[BEEF-vdW] Ta3Nb3W (Cm) (remark: doubtful: it includes the strain energy of another functional's geometry): energy of mixing from Ta6W and Nb6W in the C2/m structure = 5.180 meV/atom